Simulation summary

DFT (r2SCAN) predicts that CaB9N [R-3m, No. 166] has a band-gap shift per unit pressure of -7.4 meV/GPa, a calculated dE_g/d ln V of 1.56 eV, a calculated volume deformation potential of the minimum direct band gap of 1.56 eV and a bulk modulus of 212 GPa.
DFT (r2SCAN) gives AlGa2AgLa [I-4m2, No. 119] a bulk modulus of 84 GPa.
r²SCAN+rVV10 predicts that C28H32ClCuN8S4 [I-4] has an EFG asymmetry (Cl) of 0.00, a Cl quadrupolar coupling constant CQ (absolute value) of 5.18 MHz and a highest-frequency Cl NQR line of 2.59 MHz.
DFT (r2SCAN) predicts that Ga5Ni4La2 [Fmmm, No. 69] (remark: metallic, and in good metals electrons carry most of the heat) has a bulk modulus divided by modulus of rigidity of 2.10, a longitudinal wave speed cL of 4.78 km/s, a transverse sound velocity of 2.58 km/s, an average elastic wave velocity vm of 2.88 km/s, a Debye characteristic temperature of 333 K and a minimum phonon thermal conductivity of 0.83 W m⁻¹ K⁻¹.
DFT (r2SCAN) predicts that ZrMg [P4/nmm, No. 129] has an ε2^inter(3 eV) of 16 and an ε2^inter(5 eV) of 4.8.
r²SCAN+rVV10 predicts that C17H12ClNO2 [P-1] has a formation energy relative to the convex hull of 235 meV per atom, a cohesive energy (E_coh) of 5.31 eV per atom and a calculated density of 1.55 g/cm^3.
hybrid DFT (HSE06) predicts that Bi2Pb2O7 [Cm, No. 8] has a calculated direct band gap of 1.76 eV, a bandgap calculated with spin–orbit coupling (SOC) of 1.72 eV and a calculated lowest direct bandgap including spin-orbit interaction of 1.72 eV.
DFT (r2SCAN) gives Cu2NiLa8 [C2/m, No. 12] an ε2^inter(0.5 eV) of 95, an ε2^inter(0.75 eV) of 67, an ε2^inter(1 eV) of 50, an ε2^inter(1.25 eV) of 42, an ε2^inter(1.5 eV) of 35 and an ε2^inter(2 eV) of 24.
r²SCAN+rVV10 gives C10H4Cl8N2Zn [P42nm, No. 102] a ΔHf of -0.25 eV per atom.
DFT (r2SCAN) predicts that LaPd2SnP [P4/nmm] has an ε1 at 633 nm of 3.5 and an imaginary part of the relative permittivity at 633 nm of 14.
DFT (r2SCAN) predicts that GaCuYCa [F-43m, No. 216] has a mean atomic volume of 22.3 A^3/atom.
r²SCAN+U+rVV10 predicts that Al2MnI4Br4 [C2/m, No. 12] has a max. atomic-sphere spin moment ms of 4.59 μB.
DFT (r2SCAN) gives Ag5BrCl5 [C2/m, No. 12] a reflectivity (450 nm) of 10 %, a reflectivity (550 nm) of 7 %, a reflectivity (633 nm) of 5 % and a reflectivity (650 nm) of 4 %.
DFT (r2SCAN) predicts that Zn2Au3Mn [P4/mmm, No. 123] has an ε2^inter(0.5 eV) of 86, an ε2^inter(0.75 eV) of 60, an ε2^inter(1 eV) of 27, an ε2^inter(1.25 eV) of 14, an ε2^inter(1.5 eV) of 8.8 and an ε2^inter(2 eV) of 9.0.
r²SCAN+U gives MoSr3LiO6 [C2/c, No. 15] a calculated direct band gap of 1.14 eV.
DFT (r2SCAN) predicts that BaY2Ga6 [P6/mmm] has a density of states at the Fermi level of 0.47 per eV per atom.
hybrid DFT (HSE06) gives CuGa2GeO6 [P1] a max. abs. magnetic moment per Cu atom (within atomic spheres) of 0.77 μB.
r²SCAN+rVV10 gives Li2Cu2NpTe4 [C2/m] an orbital-resolved DOS at EF for Cu 3d (eV⁻¹ per Cu atom) of 0.18, an orbital-resolved DOS at EF for Np 6d (eV⁻¹ per Np atom) of 0.12, an orbital-resolved DOS at EF for Np 5f (eV⁻¹ per Np atom) of 0.78, an orbital-resolved DOS at EF for Te 5s (eV⁻¹ per Te atom) of 0.005 and an orbital-resolved DOS at EF for Te 5p (eV⁻¹ per Te atom) of 0.32.
DFT (r2SCAN) gives PtPd2Te2 [Ibam, No. 72] an average Bader volume of Pd of 18.1 Å^3, an average Bader volume of Pt of 18.9 Å^3 and an average Bader volume of Te of 22.7 Å^3.
DFT (r2SCAN) predicts that ZnEuIO6 [P312, No. 149] has an average Bader volume of Eu of 16.0 Å^3, an average Bader volume of Zn of 8.7 Å^3, an average Bader volume of I of 8.3 Å^3 and an average Bader volume of O of 13.9 Å^3.
DFT (r2SCAN) predicts that Au3Ba2P [Pmm2, No. 25] has a worst-axis ρ0λ of 48.9 ×10⁻¹⁶ Ω m².
DFT (r2SCAN) gives AuIr2La2 [Immm, No. 71] (remark: elastically unstable) a calculated density of 12.6 g/cm^3.
DFT (r2SCAN) gives Ag5Y4Sr [P4/mmm, No. 123] a bare intraband plasma frequency ħω_p of 4.25 eV, a lowest of the three principal unscreened plasma energies of 3.22 eV, a lowest plasmon frequency of 11.17 eV, a plasmonic quality factor −ε1/ε2 at 633 nm of 0.67, an αs (opaque sample) of 38 % and a visible light transmittance of a 10 nm film of 56 %.
DFT (r2SCAN) gives AgYBaO3 [P21/m, No. 11] an average Bader volume of Ag of 26.1 Å^3, an average Bader volume of Ba of 25.6 Å^3, an average Bader volume of Y of 12.9 Å^3 and an average Bader volume of O of 15.6 Å^3.